Computed values

compound & space group & functional & bulk modulus [GPa] \\
\hline
CaAuAs & P6$_{3}$/mmc & r2SCAN meta-GGA & 69 \\